Simulation summary

Crystal; Space group; Case; Method; Remark; Result
Si(110), with one H on each top Si atom; -; etch step Cl2(g) → Cl (on the site's neighbour Si) + Cl (on the site's own Si), with the surface's Si-Si parted (the first reaction of Cl2 near the Si-Si back bond of (*Si)(*SiH)2SiH), 1.25 nm² cell; RPBE//r2SCAN+rVV10; not checked against measurements; "adsorption energy of the pre-reaction complex (negative if exothermic) 0.05 eV; reaction energy from separated reactants to product -1.55 eV"
ZrSiO4; I41/amd; Al on Si's site, charge +1, spin 1, about C2 symmetry, nucleus: Al with 4 O at 1.68 to 1.79 Å, part of the defect, 1.79 Å from the atom with the most spin; PBEsol on HSE06 geometries; "a lower, rearranged state exists; not a gapped ground state in this method"; "²⁷Al C_Q -16.3 MHz; spin-up minus spin-down electron count in the atom's Voronoi cell -0.008 electrons"
gaseous NbO(OiPr)2; -; name: diisopropoxooxoniobium; ωB97M-V//ωB97X-D3(BJ); not checked against measurements; adiabatic electron affinity 0.92 eV
Al8 As7 Sb1; F-43m; Zn_i center, atomically ordered alloy; r²SCAN; a lower state may be missing; "number of unpaired electrons per defect of charge +2 0.0; number of unpaired electrons per defect of charge +1 1; number of unpaired electrons per defect of charge 0 0.0"
amorphous phase of In-Ga-Zn-O with 5:1:3 cation stoichiometry; -; "O atom (bonded to 1 Ga and 2 Zn; 3.92 Å from the defect) at interstitial H (charge -1; as a hydroxyl; nearest metals Zn at 2.6 Å, Zn at 2.6 Å, In at 2.6 Å, In at 2.6 Å and Ga at 2.7 Å)"; r²SCAN; "not checked against measurements; a learned potential made the glass; metals trap two of the electrons, and in HSE06 such forms are almost never as stable as charge +1; includes a lasting rearrangement of the glass; without the cell's charged background, about 0.2 eV higher per unit of positive charge; with the core hole its sign may differ"; "initial-state O 1s core-level shift (CLS) from the mean O binding energy in the defect-free film -0.55 eV; ΔE_B(O 1s, initial state) with respect to the same site in the defect-free cell -0.03 eV"
clean (111) surface of Ir; -; "reaction F* + SiMe3* → SiMe3F (ligand's removal by a reducing agent's fragment; following SiMe3F → SiMe3* + F*; the grafted Si is bonded to one Ir of the surface), surface cell area 1.02 nm²"; r2SCAN+rVV10; "not checked against measurements; a higher saddle may lie on the way; other bonds change too"; max(E_j − E_i) over all states i and later states j of the reaction path, including the desorbed state 0.61 eV
bulk diffusion of Ga in fcc Rh; -; -; PBEsol; the same calculation in r2SCAN missed its lab check; vacancy-mediated migration barrier of substitutional Ga on Rh sites, as an Ga–vacancy pair 1.78 eV
dissociation of one N(CH3)2 ligand from adsorbed Al(N(CH3)2)3, giving Al(N(CH3)2)2* and N(CH3)2*, on Al/Sc-terminated Al3Sc(111) at a Br precoverage of 7.9 nm⁻²; -; 2.03 nm² surface supercell; optB88-vdW//rev-vdW-DF2; "the same calculation in rev-vdW-DF2 missed its lab check on clean surfaces' barriers; the surface itself rearranges; the layer rearranges into a higher form than its reference, and a lower one may exist; only an estimate, as no saddle converged"; "E_TS − E_IS, with the adsorbed reactant as initial state 2.07 eV; apparent activation barrier, referenced to the gas-phase reactant 1.09 eV"
amorphous In2O3; -; "O atom (neighbours In at 2.04 Å (which has 4 O), In at 2.07 Å (5 O), In at 2.13 Å (5 O); 2.83 Å from the defect) at an O vacancy (charge +2; the missing O was bonded to 3 In; nearest metals In at 2.3 Å, In at 2.4 Å, In at 3.3 Å, In at 3.4 Å and In at 4.0 Å)"; r2SCAN with half a core hole; "such values missed their lab check; a learned potential made the glass; includes a lasting rearrangement of the glass"; "O K-edge NEXAFS onset shift referenced to the same atom without the defect 0.31 eV; O K-edge XAS centroid shift vs. the same atom in the defect-free structure -0.22 eV"
substitutional F on the O site in amorphous In-Zn-O (In:Zn = 5:1); -; oxygen position formerly bound to four indium atoms at 2.08, 2.17, 2.28 and 2.29 Å, Fermi level at the bottom of the conduction band, relative to half a molecule each of F2 and O2; DD-PBE0; "a learned potential made the glass; not checked against measurements; one site in one model; includes a lasting rearrangement of the glass"; formation energy of the defect in the +1 charge state -1.29 eV
beta-Ga2O3; C2/m; Be on Ga's site next to Mg on Ga's site, charge -1, spin 1/2, on the Ga site with 4 O at a mean 1.84 Å and the Ga site with 6 O at a mean 2.00 Å, about C1 symmetry, nucleus: Ga with 4 O at 1.83 to 1.86 Å, 3.36 Å from the atom with the most spin; PBEsol on HSE06 geometries; the isotropic part lacks core polarization; "isotropic hyperfine parameter a(⁶⁹Ga) -15.8 MHz; anisotropic part (A∥ − a_iso)/2 of the ⁶⁹Ga hyperfine interaction 0.61 MHz"
a-GaZnO (Ga:Zn = 5:1); -; O atom (neighbours Ga at 1.89 Å (which has 5 O), Ga at 1.90 Å (5 O), Zn at 1.90 Å (5 O)), quenched structure 2, no defects, broadening of 1 eV, energy axis shifted so the ZnO peak matches experiment; r2SCAN with a full core hole; "not checked against measurements; a learned potential made the glass"; "O K-edge absorption cross section at the 1st of 4 peaks 1.14 Mb; O K-edge XAS intensity at the top of peak 2 of 4 (as a cross section) 0.58 Mb; O K-edge absorption cross section at the 3rd of 4 peaks 0.90 Mb; O K-edge NEXAFS peak height (absolute cross section, 4th of 4 peaks) 0.47 Mb"
alpha-GaN; -; As_N–Cd_Ga pair, lowest-energy configuration for each charge state; HSE06; "the pair may not be bound; not checked against measurements"; "ΔE_f (q = -1, E_F = E_VBM) at a hydrostatic volume change ΔV/V_0 = -1.5% 475 meV; ΔE_f (q = -1, E_F = E_VBM) at a hydrostatic volume change ΔV/V_0 = +1.5% -464 meV; change in defect formation energy at -2% biaxial strain in the (001) plane for charge state -1, with the Fermi level at the VBM 985 meV; change in defect formation energy at +2% biaxial strain in the (001) plane for charge state -1, with the Fermi level at the VBM -1112 meV; change in defect formation energy at -1% strain under uniaxial stress along [100] for charge state -1, most favorable orientation, Fermi level at the VBM 127 meV; change in defect formation energy at +1% strain under uniaxial stress along [100] for charge state -1, most favorable orientation, Fermi level at the VBM -205 meV"
WSi2; I4/mmm; Os migration by the interstitial mechanism; optB86b-vdW on r2SCAN geometries; "not checked against measurements; may not be converged with the cell's size"; transition-state solution energy of Os, highest saddle, vs. elemental bulk Os 8.70 eV
6-cation-layer brookite TiO2(001) slab in vacuum; -; planes indexed in a 9.2 Å × 5.4 Å × 5.1 Å cell, 3 O → 2 N exchanges at a coverage of 1 per 50 Å² cell on each face; r2SCAN+rVV10; "not checked against measurements; the k-mesh can miss a band edge"; "IP (average of both sides) 6.90 eV; electron affinity referenced to the mean vacuum level of the two surfaces 4.72 eV; computed energy gap (counting any surface states) 2.18 eV"
F-bearing amorphous HfO2, rearranged; -; recoil ejection of F from the surface, outward normal impulse on an outermost fluorine atom bound to 1 surface hafnium atom, 1.19 nm² simulation cell at 0 K; PBEsol on r2SCAN geometries; "not checked against measurements; a learned potential made the glass"; rigid dissociation energy for loss of neutral F (no atoms relaxed) 7.63 eV
4H-SiC; -; Ga_Si–H_i pair, 4H polytype, charge 0, on the Si site with 4 C at 1.89 to 1.90 Å, atom: C with 1 H at 1.10 Å and 3 Si at 1.87 to 1.89 Å, 1.1 Å from the defect; HSE06 ΔSCF on r2SCAN geometries; "such values missed their lab check; it made C-H's shift too negative"; "C 1s binding energy shift with respect to the corresponding site in the pristine bulk 0.55 eV; C 1s BE shift referenced to the mean over C sites in the pristine host 0.58 eV"
low-cristobalite SiO2(101) (single-silanol coverage: 4.9 nm⁻²); -; band of the antisymmetric Si-O stretch of O bonded to two Si (one mode per cell) at the reacting site before the step O-SiMe3* + GaMe3 → O-GaMe2* + SiMe4 (earlier: SiMe3(NMe2) binds at O-H and loses NMe2 as HNMe2), 1.6 nm² supercell; PBEsol; such values missed their lab check in r2SCAN+rVV10; vibrational frequency in the harmonic approximation 1055 cm^-1
Al3 Ni2; P-3m1; vacancy-assisted Rh migration, substituting for Al, as a complex with a vacant Al site; PBEsol on r2SCAN geometries; the same calculation in r2SCAN missed its lab check; activation energy of diffusion at a fixed vacancy concentration 0.94 eV
alpha-Al2O3; R-3c; C on O's site next to Ga on Al's site, charge +3, spin 1/2, about C1 symmetry, nucleus: O with 3 Al at 1.84 to 1.96 Å and 1 Ga at 1.91 Å, 2.58 Å from the atom with the most spin; HSE06; -; l = 1 component of the spin population in the atom's PAW sphere 0.041 electrons
dimer-reconstructed Si0.5Ge0.5(100) bearing OH on Si and H on Ge in all dimers, in an alternating left-right pattern along the row; -; "O atom (in CO; bonded to C) of reacted CO (inserted into a surface Ge-Si bond), 0.82 nm⁻² coverage"; r2SCAN on r2SCAN+rVV10 geometries; "one random arrangement of the alloy; other products may be lower; less sure, as electrons probably drifted into a level that the hole pulls down"; "Bader charge on O in the core-hole state, including the charge of the hole -0.70 e; screening electrons gained by the adsorbate with the core hole (Bader count, which overstates charge transfer) 0.79"
clean InSb (110) facet; -; "reaction Zn(CH3)2(g) → ZnCH3* + CH3* (dissociative adsorption; ZnCH3 goes to the Sb atom and CH3 to the In atom) at two bonded surface atoms (bare In and bare Sb), surface cell area 1.80 nm²"; RPBE//r2SCAN+rVV10; "r2SCAN+rVV10 missed its lab check on barriers; a lower path may exist"; "E_a from the adsorbed state 0.39 eV; ΔE‡ measured from the infinitely separated reactants 0.66 eV; reverse activation energy 0.66 eV; overall reaction barrier, maximum energy rise from any state to a subsequent state 0.66 eV"
interstitial Co atom in organosilicate glass (SiCOH) with one methyl per three Si atoms; -; Fermi energy at midgap; r²SCAN; "not checked against measurements; the glass is a bond-switching model; a higher charge may be more stable"; most stable charge state 1 e
N1 Nb1; P-6m2; vacancy-assisted In migration, substituting for Nb, as a complex with a vacant Nb site; PBEsol on r2SCAN geometries; the same calculation in r2SCAN missed its lab check; activation energy of diffusion at a fixed vacancy concentration 2.67 eV